Task: estimate the hybrid DFT (HSE06) result for a titanium-for-aluminum substitution (Ti_Al) in 2H-AlN (ground-state configuration in each charge state) (remark: not checked against measurements).
Answer: Ω_rel for q = +1 with EF at the valence-band maximum 2.7 Å3, relaxation volume of the defect with charge +1, electron chemical potential at the CBM 9.7 Å3, slope of defect formation energy vs. (001) biaxial tensile strain, charge state +1, Fermi level at VBM 16 meV/% and linear coefficient of E_f(ε) for uniaxial stress in the [100] direction, ε > 0 in tension, charge state +1, εF at the VBM 6 meV/%

Q: What does hybrid DFT (HSE06) give for a substitutional technetium atom (Tc_Si) in diamond cubic Si [Fd-3m, cubic] (ground-state configuration in each charge state)?
A: The relaxation volume of the defect with charge 0 is 1.1 Å3, the minimum dE_f/dε over defect orientations for biaxial tensile strain in the (001) plane, charge state 0 is -16 meV/%, the upper bound over defect orientations of the formation energy change per unit tensile biaxial strain in the (001) plane, defect charge 0 is 6 meV/%, the strain derivative of the defect formation energy for uniaxial stress along [110] (tensile strain positive), charge state 0, minimum over defect orientations is -7 meV/% and the strain derivative of the defect formation energy for uniaxial stress along [110] (tensile strain positive), charge state 0, maximum over defect orientations is 3 meV/%.

Q: What does DFT-PBEsol give for a substitutional chromium atom (Cr_Ti) in α-Ti [P63/mmc, hexagonal] (remark: this method missed its lab check)?
A: The trace of the relaxation volume tensor is -4.5 Å3, the biaxial strain coefficient of the formation energy, (001) plane, tensile strain positive is 25 meV/% and the ∂E_form/∂ε for [100] uniaxial loading with free lateral relaxation, tensile strain positive is 7 meV/%.

Task: estimate the DFT (r2SCAN) result for a pair made of a chlorine-for-oxygen substitution and an oxygen-site vacancy (Cl_O–V_O) in corundum (Al2O3) (in the lowest-lying minimum on its diffusion path) (remark: a rival form or path lies close; the pair may not be bound; not checked against measurements).
Answer: Ω_rel for q = +3 with EF at the valence-band maximum 18.0 Å3 and relaxation volume of the defect with charge +3, electron chemical potential at the CBM 41.8 Å3

Task: estimate the DD-r2SCAN result for a pair made of a nitrogen-for-oxygen substitution and the hydrogen interstitial (N_O–H_i) in baddeleyite-type HfO2 (ground-state configuration in each charge state) (remark: not checked against measurements).
Answer: relaxation volume of the defect with charge 0 0.8 Å3, strain derivative of the formation energy in charge state 0 under tensile biaxial strain in the (001) plane -91 meV/% and formation energy change per unit tensile strain under [100] uniaxial stress, defect charge 0 -6 meV/%

Q: What does hybrid DFT (HSE06) give for a pair made of a substitutional nitrogen atom and a substitutional oxygen atom (N_C–O_C) in cubic diamond (C) (ground-state configuration in each charge state)?
A: The Ω_rel for q = -1 with EF at the valence-band maximum is 4.3 Å3, the relaxation volume of the defect with charge -1, electron chemical potential at the CBM is 3.5 Å3, the (dE_f/dε_∥)_min over orientations, (001) biaxial strain, tension positive, q = -1, EF = E_VBM is -313 meV/%, the largest (most positive) strain derivative of the formation energy among defect orientations, (001) biaxial tension, charge state -1, Fermi level at the valence band maximum is -46 meV/%, the rate of change of the formation energy with uniaxial-stress tensile strain along [110], q = -1, Fermi energy at the valence band edge, lowest value over orientations is -162 meV/% and the formation energy change per unit tensile strain under [110] uniaxial stress, highest value over orientations, q = -1, EF at the valence band maximum is 117 meV/%.

Task: estimate the DD-r2SCAN result for the carbon interstitial (C_i) in diamond-cubic Ge [Fd-3m, cubic] (ground-state configuration in each charge state).
Answer: Ω_rel for q = +1 with EF at the valence-band maximum 14.8 Å3, relaxation volume of the defect with charge +1, electron chemical potential at the CBM 22.5 Å3, (dE_f/dε_∥)_min over orientations, (001) biaxial strain, tension positive, q = +1, EF = E_VBM -158 meV/%, largest (most positive) strain derivative of the formation energy among defect orientations, (001) biaxial tension, charge state +1, Fermi level at the valence band maximum 49 meV/%, rate of change of the formation energy with uniaxial-stress tensile strain along [110], q = +1, Fermi energy at the valence band edge, lowest value over orientations -77 meV/% and formation energy change per unit tensile strain under [110] uniaxial stress, highest value over orientations, q = +1, EF at the valence band maximum 74 meV/%

Q: What does DFT-PBEsol give for Nb on Co's site in B20 CoSi [P213] (remark: not checked against measurements)?
A: The trace of the relaxation volume tensor is 13.0 Å3, the local magnetic moment on the solute atom is 0.0 Bohr magnetons, the difference in total spin moment between the defective and perfect supercells, M(defect) − M(perfect) is 0.0 Bohr magnetons, the biaxial strain coefficient of the formation energy, (001) plane, tensile strain positive is -238 meV/% and the ∂E_form/∂ε for [100] uniaxial loading with free lateral relaxation, tensile strain positive is -86 meV/%.

Task: estimate the DD-r2SCAN result for an oxygen-site vacancy (V_O) in wurtzite ZnO (ground-state configuration in each charge state) (remark: not checked against measurements).
Answer: relaxation volume of the defect with charge 0 -8.4 Å3, strain derivative of the formation energy in charge state 0 under tensile biaxial strain in the (001) plane 88 meV/% and formation energy change per unit tensile strain under [100] uniaxial stress, defect charge 0 24 meV/%

Q: What does RPBE give for a gold-for-nickel substitution (Au_Ni) in β-NiAl (remark: not checked against measurements)?
A: The trace of the relaxation volume tensor is 9.0 Å3, the biaxial strain coefficient of the formation energy, (001) plane, tensile strain positive is -58 meV/% and the ∂E_form/∂ε for [100] uniaxial loading with free lateral relaxation, tensile strain positive is -18 meV/%.

Q: What does DD-r2SCAN give for Rh on Si's site in 3C-SiC [F-43m] (in its lowest form at each charge) (remark: not checked against measurements)?
A: The relaxation volume of the defect with charge 0 is 5.2 Å3, the minimum dE_f/dε over defect orientations for biaxial tensile strain in the (001) plane, charge state 0 is -111 meV/%, the upper bound over defect orientations of the formation energy change per unit tensile biaxial strain in the (001) plane, defect charge 0 is -83 meV/%, the strain derivative of the defect formation energy for uniaxial stress along [110] (tensile strain positive), charge state 0, minimum over defect orientations is -59 meV/% and the strain derivative of the defect formation energy for uniaxial stress along [110] (tensile strain positive), charge state 0, maximum over defect orientations is -44 meV/%.

Task: estimate the DD-r2SCAN result for a pair made of an arsenic-for-nitrogen substitution and a nitrogen-site vacancy (As_N–V_N) in wurtzite GaN [P63mc, hexagonal] (ground-state configuration in each charge state) (remark: not checked against measurements).
Answer: Ω_rel for q = +1 with EF at the valence-band maximum 15.9 Å3, relaxation volume of the defect with charge +1, electron chemical potential at the CBM 21.9 Å3, slope of defect formation energy vs. (001) biaxial tensile strain, charge state +1, Fermi level at VBM -288 meV/%, rate of change of the formation energy with uniaxial-stress tensile strain along [100], q = +1, Fermi energy at the valence band edge, lowest value over orientations -134 meV/% and formation energy change per unit tensile strain under [100] uniaxial stress, highest value over orientations, q = +1, EF at the valence band maximum -56 meV/%

Task: estimate the DFT (r2SCAN) result for a pair made of a fluorine-for-oxygen substitution and a nitrogen-for-oxygen substitution (F_O–N_O) in monoclinic ZrO2 [P21/c, monoclinic] (ground-state configuration in each charge state) (remark: the pair may not be bound; not checked against measurements).
Answer: Ω_rel for q = +3 with EF at the valence-band maximum 3.6 Å3 and relaxation volume of the defect with charge +3, electron chemical potential at the CBM 3.9 Å3

Q: What does DFT (r2SCAN) give for the gold interstitial (Au_i) in β-Si3N4 [P63/m, hexagonal] (ground-state configuration in each charge state) (remark: not checked against measurements)?
A: The Ω_rel for q = -1 with EF at the valence-band maximum is 5.5 Å3, the relaxation volume of the defect with charge -1, electron chemical potential at the CBM is 3.2 Å3, the slope of defect formation energy vs. (001) biaxial tensile strain, charge state -1, Fermi level at VBM is -157 meV/% and the linear coefficient of E_f(ε) for uniaxial stress in the [100] direction, ε > 0 in tension, charge state -1, εF at the VBM is -45 meV/%.

Task: estimate the hybrid DFT (HSE06) result for N on O's site in alpha-quartz SiO2 [P3221] (in its lowest form at each charge) (remark: energies and stresses disagree on it; not checked against measurements).
Answer: Ω_rel for q = -1 with EF at the valence-band maximum 3.9 Å3 and relaxation volume of the defect with charge -1, electron chemical potential at the CBM -12.9 Å3

Task: estimate the DD-r2SCAN result for Si on Hf's site next to a vacancy of O in HfZrO4 [Pc] (an ordered alloy, in its lowest form at each charge) (remark: not checked against measurements).
Answer: Ω_rel for q = +2 with EF at the valence-band maximum -3.3 Å3, relaxation volume of the defect with charge +2, electron chemical potential at the CBM 1.0 Å3, slope of defect formation energy vs. (001) biaxial tensile strain, charge state +2, Fermi level at VBM 67 meV/% and linear coefficient of E_f(ε) for uniaxial stress in the [100] direction, ε > 0 in tension, charge state +2, εF at the VBM -30 meV/%